DFT results

When half-Heusler TbPdBi is calculated with PBE, the average volume per atom is 25.5 A^3/atom.
We ran r²SCAN on YPdPb [P-62m] and found that its average volume per atom is 22.7 A^3/atom.